breakdown of Ru(PF3)5* into Ru(PF3)4* and PF3* on an Ru(0001) surface carrying a preadsorbed N layer of 3.8 atoms per nm², simulation cell of 1.59 nm² in the surface plane | RPBE//rev-vdW-DF2 (remark: the barrier may be too high, as the path starts above the reactants' lowest state; the clean surface's cell may differ in width; the clean surface's value is doubtful; further bonds break past the saddle) | coverage-induced shift of the transition-state energy from its clean-surface value, both relative to the gas phase 1.03 eV
MoO2F2(ads) → MoOF2(ads) + O(ads) on Mo(110) at a B precoverage of 23.2 nm⁻², simulation cell of 1.12 nm² in the surface plane | optB88-vdW//rev-vdW-DF2 (remark: the same calculation in rev-vdW-DF2 missed its lab check on clean surfaces' barriers; the clean surface was searched harder than the layer) | coverage-induced shift of the transition-state energy from its clean-surface value, both relative to the gas phase 2.69 eV